## Mg4Hf3ZrRh4Ga4 [P-43m]
DFT-HSE06 results
density of electronic states g(E) within roughly 0.4 eV on either side of the Fermi level: 0.351 states/eV per atom

## Ga3 Pt1 Sr1 [C2/c], Si-for-Ga substitution (5-fold site), substituted fraction x = 1/18
DFT-PBEsol results
density of electronic states g(E) within roughly 0.4 eV on either side of the Fermi level: 0.329 states/eV per atom

## Y3Rh3In2 [P63/mcm], Ag substituting for In, 1 in 8
HISS results
density of electronic states g(E) within roughly 0.4 eV on either side of the Fermi level: 0.480 states/eV per atom

## Ca3 Ga3 Pt1 Sn2 [P31m], Bi-for-Sn substitution, substituted fraction x = 1/6
mBEEF results
density of electronic states g(E) within roughly 0.4 eV on either side of the Fermi level: 0.308 states/eV per atom